Si2H6 on NiSi(111) (Ni/Si termination) precovered by N,N′-dimethylacetamidinate at 1.9 per nm², 1.54 nm² cell, Me-amd: N,N'-dimethylacetamidinate by rev-vdW-DF2 (remark: an adsorbed state may be short-lived; the search may have missed a lower arrangement of the layer) → net atoms-in-molecules (AIM) charge of the adsorbate -0.05 e, change in surface work function after adsorption 0.53 eV, highest harmonic vibrational frequency of the adsorbate 2155 cm-1